HSE06 on r²SCAN geometries run on amorphous mixed oxide of indium, gallium and zinc in the atomic proportions 5:1:3, O atom (bonded to 2 In and 1 Ga; 3.14 Å from the defect) at interstitial H (charge -1; as H on metal; nearest metals In at 1.8 Å, Zn at 1.9 Å, In at 2.3 Å, Ga at 2.5 Å and Zn at 3.4 Å) (remark: such values missed their lab check; a learned potential made the glass; usually not the lowest form at this charge) finished: C_Q(¹⁷O) = 5.76 MHz
PBEsol ΔSCF on r²SCAN+rVV10 geometries run on 0.5 ML O(3-fold hollow)/Mo(110)-(2×1), C atom (bonded to H and 2 C; one of 3 alike) of intact adsorbed pyridine, coverage 0.89 × 10¹⁴ cm⁻² (remark: its lab check passed, but had no case like this) finished: binding energy Eb of the carbon 1s level with respect to the Fermi energy after calibration to one experimental line = 284.66 eV
GGA-PBEsol run on wurtzite GaN with Gd on 50% of the cation sites, stress-free, one quasi-random Ga24Gd24N48 cell (remark: the same calculation in r2SCAN+rVV10 missed its lab check) finished: optical dielectric constant normal to the c-axis = 6.99, εzz^∞ (z ∥ c) = 7.15
ωB97M-V/SMD//B3LYP-D4 with no outer waters run on aqueous [Si(H2SiO4)(H3SiO4)(OH)2]⁻ ion, tetrahedral, singlet, ligand bound by 2 O, protonated at O ×5; ligand, in any protonation state: silicate finished: highest occupied MO energy = -10.064 eV, E_LUMO (possibly a diffuse state) = 0.553 eV, solvation energy from a continuum solvent model = -323.0 kJ/mol, total dipole moment (COM origin) = 4.69 D
ωB97M-V/SMD//B3LYP-D4 with no outer waters and a literature proton hydration energy run on aqueous-phase conversion of [In(C2H6O7P2)(H2O)4]⁺ to [In(C2H6O7P2)(OH)(H2O)3] with release of H⁺, ligand, in any protonation state: 1-hydroxyethane-1,1-diphosphonate (remark: this method missed its lab check; the method's mean absolute error on like measurements is 4.1 log units) finished: −log Ka at 25 °C = 1.1, standard reaction Gibbs energy at 25 °C = 6.0 kJ/mol
r²SCAN on r²SCAN+rVV10 geometries run on hydroxylated α-Al2O3 (0001) facet with bridge-bonded OH at a surface concentration of 15.3/nm², surface O atom (bonded to H and 2 Al, and to Al of the adsorbate; level with the adsorbate-free surface's top heavy atom; one of 2 alike) beside the adsorbed product of the step O-H* + AlMe2Cl → O-AlMeCl* + CH4, coverage 0.73 × 10¹⁴ cm⁻² (remark: the product may have lower forms) finished: atoms-in-molecules (AIM) charge on O in the ground state = -1.49 e, Bader charge of O with the core hole (hole charge included) = -0.98 e, range (max − min) of O 1s shifts over like atoms in the initial-state approximation = 0.14 eV
harmonic transition-state theory on r²SCAN+rVV10//rev-vdW-DF2 run on decomposition of adsorbed Ru(acac)(CO)2 to adsorbed Ru(CO)2 and adsorbed acetylacetonate on the (0001) surface of ruthenium, acac: acetylacetonate (remark: the same calculation in rev-vdW-DF2 missed its lab check on barriers) finished: log10 of the forward rate coefficient in s⁻¹ at 200 °C = 5.8, log10 of the forward rate coefficient in s⁻¹ at 300 °C = 7.3, log10 of the forward rate coefficient in s⁻¹ at 400 °C = 8.4, log10(k_rev/s⁻¹) at 300 °C, per site at unit coverages = 7.7
ωB97X-D3(BJ) run on gaseous PtI4, name: platinum tetraiodide finished: Hirshfeld charge on Pt = 0.25 e, Hirshfeld atomic charge of each I = -0.06 e, Hirshfeld atomic spin population of platinum = 0.72, Hirshfeld spin population on each I atom = 0.32
GGA-PBEsol run on TiO2:Mg (rutile, 1 Mg_Ti + 1 V_O in 8 f.u.), T = 0 K, single domain, strain fixed at the zero-stress geometry, most favorable configuration found, SG Cm, ideal rutile cell axes, a ≤ b (remark: the same calculation in r2SCAN+rVV10 missed its lab check; the cell is polar, so this may be a frozen ferroelectric's response; undoped rutile TiO2 comes out much too soft) finished: lowest principal static dielectric constant = 71.8, middle eigenvalue of the static dielectric tensor = 99.3, max. principal static k-value = 142
ωB97M-V//ωB97X-D3(BJ) run on gas-phase DEA channel BCl2(NSi2H6) + e⁻ → BCl(NSi2H6)⁻ (rearranged) + Cl (remark: not checked against measurements) finished: thermodynamic threshold energy at 0 K = 2.54 eV
HSE06 on r²SCAN geometries run on a-InGaZnO4 at a low density of 5.24 g/cm³, O atom (neighbours Ga at 1.87 Å (which has 4 O), Zn at 2.02 Å (3 O), In at 2.06 Å (4 O); 2.64 Å from the defect) at an O vacancy holding one H (charge +1; as H on metal; the missing O was bonded to 2 Ga and 1 Zn; nearest metals Ga at 1.7 Å, Zn at 1.8 Å, Ga at 2.8 Å, Zn at 3.4 Å and Ga at 3.7 Å) (remark: such values missed their lab check; a learned potential made the glass; the structure isn't a minimum in HSE06; includes a lasting rearrangement of the glass) finished: C_Q(¹⁷O) = 6.90 MHz, ηQ = 0.43
HSE run on an N vacancy near the interface of pseudomorphic Al0.25Ga0.75N on GaN(0001), 0.9 Å into the GaN from interface 2, the N face, (000-1), of GaN against Al0.25Ga0.75N, at a site bonded to 1 Al + 3 Ga (remark: one site in one model; shallow levels aren't counted) finished: preferred charge state in the p-type limit (Fermi level at the GaN VBM) = 3 e, stable charge state at the CBM of GaN = 0.00 e